| Crystal | Case | Method | Mass-weighted displacement ΔQ between the charge states (+2/+1) [amu^½ Å] | Largest displacement of an atom between the charge states (+2/+1) [Å] |
|---|---|---|---|---|
| cubic GaAs | Sb on the Ga site, total magnetic moment 0 μB for q = +2 and 1 μB for q = +1 | r2SCAN meta-GGA | 1.95 | 0.09 |